Formula; Space group; Case; Method; Remark; net spin moment [μB/atom]; experiment
Heusler AlCo2Ti; Fm-3m; (110) slab, 6.1 Å film; DFT (PBEsol); -; 0.00; -
orthorhombic Mn2Mg2Te3Se; Fmm2; -; DFT (PBEsol); not the ground state; 1.25; -
tetragonal BiMnO4; I41/amd; (110) slab, 10.2 Å film; DFT (LDA); -; 0.33; -
full-Heusler Co2TiSi; -; -; DFT (PBEsol); -; 0.49; saturation moment per atom 0.49 μB (L2_1)
hexagonal Ni5Pd; P-6m2; (11-20) slab, 5.1 Å film; vdW-DF-C09; -; 0.64; -
VBiO3; Pnma; (100) surface, 11.2 Å film; DFT (r2SCAN); -; 0.40; -
NaCoF3; Pnma; (001) surface, 10.7 Å film; r²SCAN+rVV10; not the ground state; 0.60; -
molybdenum hemicarbide; -; film, in (11-20) orientation,, about 10 Å thick, with Ti for the outermost Mo; hybrid DFT (HSE06); -; 0.09; -
monoclinic GaCo2Y2; C2/c; -; MS-B86bl; -; 0.15; -
ZrNbMn2; P4/mmm; -; DFT (LDA); -; 0.00; -
triclinic V3Ti5O16; P1; -; DFT (r2SCAN); -; 0.12; -
tetragonal PdCo2Fe3; P4/mmm; (101) slab, 10.4 Å film; rMS-RPBEl; -; 2.16; -
orthorhombic CoPuC2; Amm2; -; HSEsol; -; 1.25; -
VCr2; I4/mmm; (001) surface, 12.9 Å film; DFT (r2SCAN); doubtful; 0.48; -
Fe4Ge; -; film, in (110) orientation,, about 9 Å thick; HSEsol; -; 2.32; -
Co8MnAl3Ga4; Pm-3m; -; HSEsol; -; 0.60; -
rhombohedral TiK3Cl6; R-3; -; DFT (LDA); -; 0.10; -
SmRh; Pm-3m; -; BEEF-vdW; -; 2.77; -
WFePt2; P4/mmm; (110) surface, 7.7 Å film; HSEsol; -; 0.88; -
PtCo4Fe; -; film, in (10-10) orientation,, about 10 Å thick; DFT (PBEsol); -; 1.66; -
BaLaNiRuO6; I-4; -; hybrid DFT (HSE06); -; 0.50; -
rhombohedral Co3Fe3Mn; R3m; (11-20) slab, 6.1 Å film; DFT (r2SCAN); -; 2.60; -
cubic TbBa2SbO6; Fm-3m; (110) slab, 6.0 Å film; DFT (r2SCAN); -; 0.60; -
tetragonal Ni5Ir4; I4/mmm; (100) slab, 7.8 Å film; DFT (LDA); -; 0.27; -